First-principles data

Q: What does PBEsol give for Mn2CoB2 (Cmmm)?
A: The density of states within about 0.2 eV of the Fermi energy is 0.816 states/eV per atom, the degree of spin polarisation around E_F is 0.58 %, the polycrystalline shear modulus in the Voigt-Reuss-Hill approximation is 155.6 GPa, the Young's modulus (Voigt–Reuss–Hill average) is 382.0 GPa, the largest on-site spin moment is 1.732 Bohr magnetons and the Poisson's ratio (Voigt–Reuss–Hill average) is 0.228.